Relaxed structures from a DFT study of C on N's site next to P on Si's site in Si2N2O (Cmc21)

They can include metastable forms, forms that only their symmetry keeps from distorting, and reference structures, such as a clean host or a free molecule. Many lattices were held, and may come from another functional. Learned potentials proposed many of the starting structures, and made any amorphous part.

A supercell with the defect (1 C, 31 N, 16 O, 1 P and 31 Si atoms, charge +1, net moment 1 μB), relaxed in r2SCAN:
80
Lattice="8.8847 5.501 0 4.4423 -8.2515 4.8559 4.4423 2.7505 -9.7118" pbc="T T T"
Si 7.324 -0.874 -7.299
Si 6.004 1.948 -7.283
Si 11.756 1.918 -7.282
Si 10.458 4.673 -7.281
O 4.453 1.583 -6.994
O 8.89 4.332 -7.021
N 6.367 3.469 -6.574
N 6.947 0.658 -6.487
N 10.8 0.686 -6.537
N 11.394 3.432 -6.532
N 15.25 3.424 -6.543
N 10.829 6.183 -6.53
Si 5.987 -1.953 -4.879
Si 11.772 -1.916 -4.869
P 7.308 0.759 -4.893
Si 10.462 0.809 -4.869
Si 16.217 0.826 -4.857
Si 5.986 3.648 -4.911
Si 11.737 3.581 -4.856
Si 10.461 6.333 -4.857
O 8.898 -4.334 -4.596
O 13.335 -1.565 -4.599
O 8.812 1.09 -4.638
O 13.318 3.893 -4.588
N 6.398 -3.427 -4.107
N 11.413 -3.429 -4.123
N 6.953 -0.669 -4.145
N 10.817 -0.686 -4.111
N 15.853 -0.683 -4.097
C 6.41 2.03 -4.137
N 11.322 2.074 -4.101
N 10.82 4.822 -4.102
Si 11.776 -3.562 -2.452
Si 6.003 -3.584 -2.438
Si 7.321 -0.83 -2.414
Si 10.463 -0.831 -2.431
Si 16.204 -0.83 -2.421
Si 6.008 1.905 -2.354
Si 11.736 1.923 -2.429
Si 10.448 4.674 -2.429
O 8.886 -1.177 -2.219
O 4.437 1.563 -2.163
O 13.312 1.591 -2.215
O 8.88 4.327 -2.187
N 6.934 -4.818 -1.679
N 6.368 -2.061 -1.693
N 11.4 -2.061 -1.681
N 1.933 0.682 -1.674
N 10.809 0.683 -1.674
N 6.383 3.433 -1.661
N 11.38 3.433 -1.674
N 6.962 0.667 -1.648
Si 7.295 -4.669 -0.006
Si 2.874 -1.921 -0.005
Si 6.007 -1.916 -0.007
Si 11.773 -1.911 -0.007
Si 1.582 0.831 0.002
Si 7.323 0.824 0.027
Si 10.451 0.826 0.003
Si 6.02 3.587 0.016
O 8.865 -4.307 0.228
O 4.44 -1.578 0.248
O 13.336 -1.573 0.253
O 8.889 1.167 0.277
N 6.359 -3.434 0.743
N 11.39 -3.429 0.747
N 10.821 -0.689 0.75
N 6.959 -6.184 0.751
N 1.946 -0.689 0.765
N 6.952 -0.694 0.758
N 6.377 2.065 0.756
N 11.392 2.068 0.759
Si 7.311 -6.333 2.428
Si 6.015 -3.585 2.418
Si 11.754 -3.583 2.429
Si 10.446 -0.851 2.42
O 4.444 -3.919 2.701
O 8.879 -1.182 2.691
N 6.96 -4.81 3.169
N 11.393 -2.071 3.182

A supercell with the defect (1 C, 31 N, 16 O, 1 P and 31 Si atoms, charge +1, net moment 1 μB), relaxed in HSE06:
80
Lattice="8.8847 5.501 0 4.4423 -8.2515 4.8559 4.4423 2.7505 -9.7118" pbc="T T T"
Si 7.321 -0.871 -7.298
Si 6.007 1.949 -7.282
Si 11.752 1.921 -7.28
Si 10.461 4.675 -7.279
O 4.453 1.6 -7.007
O 8.89 4.353 -7.034
N 6.381 3.463 -6.568
N 6.936 0.654 -6.482
N 10.812 0.683 -6.532
N 11.381 3.428 -6.526
N 15.263 3.421 -6.538
N 10.842 6.179 -6.525
Si 5.99 -1.955 -4.878
Si 11.769 -1.918 -4.868
P 7.309 0.754 -4.893
Si 10.465 0.807 -4.867
Si 16.214 0.824 -4.855
Si 5.989 3.648 -4.91
Si 11.735 3.579 -4.855
Si 10.463 6.331 -4.856
O 8.898 -4.356 -4.606
O 13.335 -1.586 -4.61
O 8.813 1.073 -4.649
O 13.319 3.874 -4.599
N 6.41 -3.423 -4.102
N 11.399 -3.425 -4.117
N 6.942 -0.665 -4.141
N 10.829 -0.682 -4.106
N 15.84 -0.679 -4.091
C 6.421 2.033 -4.132
N 11.312 2.077 -4.096
N 10.834 4.826 -4.097
Si 11.773 -3.56 -2.45
Si 6.006 -3.582 -2.436
Si 7.318 -0.827 -2.413
Si 10.465 -0.829 -2.429
Si 16.202 -0.827 -2.419
Si 11.735 1.925 -2.428
Si 10.451 4.676 -2.427
Si 6.008 1.907 -2.35
O 8.885 -1.154 -2.23
O 4.435 1.584 -2.174
O 13.313 1.61 -2.227
O 8.879 4.346 -2.2
N 6.923 -4.821 -1.674
N 6.38 -2.065 -1.688
N 11.386 -2.065 -1.675
N 1.945 0.678 -1.668
N 10.822 0.679 -1.668
N 6.396 3.429 -1.655
N 11.367 3.429 -1.669
N 6.947 0.663 -1.642
Si 7.293 -4.671 -0.005
Si 2.871 -1.923 -0.004
Si 6.01 -1.919 -0.005
Si 11.77 -1.914 -0.005
Si 1.584 0.828 0.004
Si 7.32 0.821 0.029
Si 10.454 0.824 0.005
Si 6.023 3.586 0.018
O 8.865 -4.328 0.217
O 4.44 -1.6 0.237
O 13.336 -1.594 0.242
O 8.889 1.146 0.265
N 6.372 -3.43 0.748
N 6.945 -6.18 0.757
N 11.379 -3.425 0.752
N 1.96 -0.685 0.771
N 6.938 -0.69 0.763
N 10.834 -0.684 0.756
N 6.39 2.07 0.761
N 11.378 2.073 0.763
Si 7.306 -6.331 2.43
Si 6.017 -3.582 2.42
Si 11.751 -3.58 2.43
Si 10.449 -0.849 2.422
O 4.443 -3.899 2.688
O 8.879 -1.162 2.679
N 6.946 -4.814 3.175
N 11.381 -2.074 3.187

A supercell with the defect (1 C, 31 N, 16 O, 1 P and 31 Si atoms, charge +1, net moment 1 μB), relaxed in PBEsol:
80
Lattice="8.8847 5.501 0 4.4423 -8.2515 4.8559 4.4423 2.7505 -9.7118" pbc="T T T"
Si 7.33 -0.877 -7.301
Si 5.997 1.942 -7.285
Si 11.763 1.913 -7.285
Si 10.452 4.666 -7.283
O 4.451 1.545 -6.972
O 8.89 4.293 -6.998
N 15.233 3.429 -6.551
N 6.345 3.474 -6.585
N 6.96 0.661 -6.496
N 10.785 0.689 -6.548
N 11.413 3.435 -6.542
N 10.809 6.186 -6.54
Si 5.981 -1.946 -4.881
Si 11.779 -1.91 -4.872
P 7.307 0.771 -4.893
Si 10.458 0.812 -4.874
Si 16.224 0.832 -4.859
Si 5.98 3.65 -4.913
Si 11.74 3.587 -4.859
Si 10.455 6.34 -4.86
O 8.9 -4.297 -4.573
O 13.335 -1.526 -4.575
O 8.813 1.116 -4.622
O 13.316 3.926 -4.565
N 6.964 -0.67 -4.151
N 6.384 -3.429 -4.116
N 11.435 -3.433 -4.133
N 10.802 -0.69 -4.12
N 15.872 -0.686 -4.106
C 6.398 2.033 -4.144
N 11.335 2.073 -4.109
N 10.801 4.82 -4.112
Si 11.781 -3.569 -2.455
Si 5.998 -3.59 -2.441
Si 7.324 -0.836 -2.418
Si 10.458 -0.838 -2.435
Si 16.208 -0.836 -2.423
Si 6.005 1.9 -2.362
Si 11.739 1.917 -2.433
Si 10.442 4.667 -2.432
O 8.885 -1.219 -2.205
O 13.311 1.552 -2.199
O 8.879 4.286 -2.168
O 4.437 1.522 -2.146
N 6.952 -4.815 -1.688
N 6.348 -2.057 -1.702
N 11.419 -2.058 -1.69
N 1.914 0.685 -1.682
N 6.982 0.671 -1.657
N 10.788 0.685 -1.683
N 6.362 3.437 -1.669
N 11.398 3.436 -1.683
Si 7.3 -4.663 -0.009
Si 2.881 -1.914 -0.009
Si 6.003 -1.909 -0.01
Si 11.778 -1.905 -0.01
Si 1.578 0.836 0.001
Si 7.33 0.831 0.025
Si 10.447 0.833 0.001
Si 6.015 3.593 0.014
O 8.864 -4.269 0.252
O 4.441 -1.538 0.271
O 13.335 -1.535 0.276
O 8.89 1.208 0.301
N 6.976 -6.187 0.742
N 6.338 -3.437 0.733
N 11.404 -3.431 0.739
N 6.973 -0.697 0.747
N 10.803 -0.692 0.741
N 6.358 2.062 0.746
N 11.413 2.066 0.749
N 1.929 -0.693 0.757
Si 7.316 -6.34 2.425
Si 6.011 -3.59 2.415
Si 11.757 -3.59 2.427
Si 10.443 -0.857 2.419
O 4.445 -3.952 2.725
O 8.881 -1.218 2.714
N 6.98 -4.808 3.159
N 11.414 -2.067 3.173

A supercell with the defect (1 C, 31 N, 16 O, 1 P and 31 Si atoms, charge +1, net moment 1 μB), relaxed in RPBE:
80
Lattice="8.8847 5.501 0 4.4423 -8.2515 4.8559 4.4423 2.7505 -9.7118" pbc="T T T"
Si 7.336 -0.89 -7.303
Si 5.99 1.934 -7.287
Si 11.769 1.903 -7.286
Si 10.446 4.656 -7.285
O 4.452 1.497 -6.956
O 8.889 4.24 -6.983
N 10.758 0.693 -6.557
N 11.439 3.439 -6.551
N 15.208 3.432 -6.561
N 6.32 3.478 -6.594
N 6.985 0.664 -6.507
N 10.783 6.19 -6.549
Si 5.975 -1.938 -4.883
Si 11.785 -1.901 -4.873
P 7.313 0.779 -4.894
Si 10.453 0.821 -4.875
Si 16.23 0.841 -4.861
Si 11.747 3.597 -4.861
Si 5.973 3.663 -4.915
Si 10.449 6.35 -4.861
O 8.898 -4.243 -4.558
O 13.336 -1.476 -4.559
O 8.813 1.176 -4.6
O 13.318 3.98 -4.551
N 6.992 -0.677 -4.158
C 6.368 2.031 -4.151
N 6.356 -3.435 -4.125
N 11.461 -3.438 -4.142
N 10.776 -0.695 -4.129
N 15.899 -0.692 -4.116
N 11.362 2.069 -4.118
N 10.775 4.817 -4.121
Si 11.788 -3.579 -2.456
Si 5.991 -3.599 -2.442
Si 7.333 -0.847 -2.417
Si 10.452 -0.848 -2.435
Si 16.214 -0.845 -2.425
Si 5.998 1.888 -2.36
Si 11.745 1.908 -2.433
Si 10.436 4.659 -2.433
O 8.887 -1.272 -2.184
O 13.311 1.501 -2.179
O 8.879 4.234 -2.152
O 4.436 1.469 -2.127
N 6.977 -4.811 -1.697
N 6.323 -2.053 -1.709
N 11.447 -2.053 -1.7
N 1.887 0.69 -1.692
N 7.011 0.676 -1.666
N 10.761 0.69 -1.692
N 6.335 3.44 -1.679
N 11.425 3.441 -1.692
Si 7.306 -4.653 -0.011
Si 2.887 -1.904 -0.01
Si 5.996 -1.901 -0.01
Si 11.784 -1.896 -0.011
Si 1.57 0.847 -0.002
Si 7.337 0.84 0.024
Si 10.44 0.842 0
Si 6.009 3.602 0.012
O 8.863 -4.212 0.266
O 4.44 -1.486 0.288
O 13.336 -1.482 0.292
O 8.89 1.259 0.318
N 7.005 -6.191 0.733
N 6.311 -3.442 0.724
N 11.432 -3.436 0.729
N 1.902 -0.696 0.746
N 6.999 -0.702 0.739
N 10.776 -0.696 0.731
N 6.332 2.057 0.737
N 11.439 2.061 0.74
Si 7.322 -6.349 2.424
Si 6.005 -3.601 2.414
Si 11.764 -3.6 2.425
Si 10.437 -0.867 2.417
O 4.446 -4.008 2.74
O 8.881 -1.271 2.73
N 7.007 -4.803 3.15
N 11.439 -2.064 3.163
